DFT results

Al₂Sr₂BaSb₄ in C2/m; r2SCAN+rVV10; ε_2^inter(0.5 eV) 2.6; ε_2^inter(0.75 eV) 2.0; ε_2^inter(1 eV) 2.3; ε_2^inter(1.25 eV) 6.2; ε_2^inter(1.5 eV) 9.0; ε_2^inter(2 eV) 10
Sr2AuIn6 in P-3m1; DFT-r2SCAN; ε_2^inter(0.5 eV) 88; ε_2^inter(0.75 eV) 66; ε_2^inter(1 eV) 53; ε_2^inter(1.25 eV) 33; ε_2^inter(1.5 eV) 24; ε_2^inter(2 eV) 15
Hf4AlC2 in Cmcm; DFT-r2SCAN; ε_2^inter(3 eV) 13; ε_2^inter(5 eV) 8.2
TaSi in Immm; DFT-r2SCAN; ε_2^inter(3 eV) 17; ε_2^inter(5 eV) 8.7
Sn₅Ca₃ in Cmcm; DFT-r2SCAN; ε_2^inter(3 eV) 12; ε_2^inter(5 eV) 6.1
IrRh₂MnO₈ in Cmmm; r2SCAN+U; ε_2^inter(0.5 eV) 21; ε_2^inter(0.75 eV) 25; ε_2^inter(1 eV) 14; ε_2^inter(1.25 eV) 8.5; ε_2^inter(1.5 eV) 7.9; ε_2^inter(2 eV) 7.1
InSrBa in Pnma; DFT-r2SCAN; ε_2^inter(0.5 eV) 32; ε_2^inter(0.75 eV) 30; ε_2^inter(1 eV) 21; ε_2^inter(1.25 eV) 19; ε_2^inter(1.5 eV) 21; ε_2^inter(2 eV) 12
Sn₂Pt₂Ba in P4/nmm; DFT-r2SCAN; ε_2^inter(0.5 eV) 47; ε_2^inter(0.75 eV) 49; ε_2^inter(1 eV) 39; ε_2^inter(1.25 eV) 24; ε_2^inter(1.5 eV) 22; ε_2^inter(2 eV) 13
La₅Se₇ in C2/m; r2SCAN+rVV10; ε_2^inter(3 eV) 2.2; ε_2^inter(5 eV) 8.7
MnWTa₄ in P4/mmm; DFT-r2SCAN; ε_2^inter(0.5 eV) 50; ε_2^inter(0.75 eV) 29; ε_2^inter(1 eV) 27; ε_2^inter(1.25 eV) 30; ε_2^inter(1.5 eV) 32; ε_2^inter(2 eV) 27
Sn₃Ir₂Sc₃ in P6̄2m; DFT-r2SCAN; ε_2^inter(3 eV) 18; ε_2^inter(5 eV) 8.0
Al₂CuPtLa in P4/nmm; DFT-r2SCAN; ε_2^inter(3 eV) 6.7; ε_2^inter(5 eV) 7.8
BaMg2PtZn in I4mm; DFT-r2SCAN; ε_2^inter(3 eV) 7.2; ε_2^inter(5 eV) 2.8
WMoSi4 in P4/mmm; DFT-r2SCAN; ε_2^inter(0.5 eV) 2.4; ε_2^inter(0.75 eV) 2.0; ε_2^inter(1 eV) 2.6; ε_2^inter(1.25 eV) 4.0; ε_2^inter(1.5 eV) 7.0; ε_2^inter(2 eV) 7.1
NiMgLa₂Ca in P4/mmm; DFT-r2SCAN; ε_2^inter(3 eV) 8.1; ε_2^inter(5 eV) 4.2
Pd₄Ba₃Ge₂ in C2/m; DFT-r2SCAN; ε_2^inter(3 eV) 7.5; ε_2^inter(5 eV) 5.8
CuPdLaSb₂ in P4/nmm; DFT-r2SCAN; ε_2^inter(3 eV) 12; ε_2^inter(5 eV) 7.8
AlPtCoSc in F4̄3m; DFT-r2SCAN; ε_2^inter(0.5 eV) 40; ε_2^inter(0.75 eV) 10; ε_2^inter(1 eV) 7.9; ε_2^inter(1.25 eV) 20; ε_2^inter(1.5 eV) 22; ε_2^inter(2 eV) 16
AuIn5 in C2/m; DFT-r2SCAN; ε_2^inter(3 eV) 6.0; ε_2^inter(5 eV) 2.1
Pd3Pt4Sn in Pmma; DFT-r2SCAN; ε_2^inter(3 eV) 11; ε_2^inter(5 eV) 5.9
AlMoNbTi in P4mm; DFT-r2SCAN; ε_2^inter(0.5 eV) 46; ε_2^inter(0.75 eV) 46; ε_2^inter(1 eV) 50; ε_2^inter(1.25 eV) 43; ε_2^inter(1.5 eV) 36; ε_2^inter(2 eV) 34
In₄Sr₂Ba₃ in P3̄m1; DFT-r2SCAN; ε_2^inter(0.5 eV) 58; ε_2^inter(0.75 eV) 35; ε_2^inter(1 eV) 25; ε_2^inter(1.25 eV) 25; ε_2^inter(1.5 eV) 20; ε_2^inter(2 eV) 15
AlRhHf in P6̄2m; DFT-r2SCAN; ε_2^inter(3 eV) 15; ε_2^inter(5 eV) 10
ruthenium monosilicide in C2/m; DFT-r2SCAN; ε_2^inter(3 eV) 17; ε_2^inter(5 eV) 11
AuMgSr in P4/nmm; DFT-r2SCAN; ε_2^inter(3 eV) 3.9; ε_2^inter(5 eV) 4.0
Ag₃NiMg₄ in P4/mmm; DFT-r2SCAN; ε_2^inter(0.5 eV) 61; ε_2^inter(0.75 eV) 27; ε_2^inter(1 eV) 13; ε_2^inter(1.25 eV) 9.7; ε_2^inter(1.5 eV) 11; ε_2^inter(2 eV) 16
NiPdCuSb in F-43m; DFT-r2SCAN; ε_2^inter(0.5 eV) 23; ε_2^inter(0.75 eV) 6.7; ε_2^inter(1 eV) 3.6; ε_2^inter(1.25 eV) 4.9; ε_2^inter(1.5 eV) 7.9; ε_2^inter(2 eV) 8.0
ordered InSb₀.₅As₀.₅ in P4̄m2; r2SCAN+rVV10; ε_2^inter(0.5 eV) 2.9; ε_2^inter(0.75 eV) 2.9; ε_2^inter(1 eV) 3.0; ε_2^inter(1.25 eV) 3.4; ε_2^inter(1.5 eV) 4.7; ε_2^inter(2 eV) 10
Th₅GeSb₄ in I4/m; r2SCAN+rVV10; ε_2^inter(3 eV) 14; ε_2^inter(5 eV) 8.6
Ga₂Ru₂Mg in P4/mbm; DFT-r2SCAN; ε_2^inter(3 eV) 9.4; ε_2^inter(5 eV) 9.3
Heusler Zn₂MgY; DFT-r2SCAN; ε_2^inter(3 eV) 20; ε_2^inter(5 eV) 5.3
Ga₃AuMg in P2₁/m; DFT-r2SCAN; ε_2^inter(3 eV) 15; ε_2^inter(5 eV) 3.3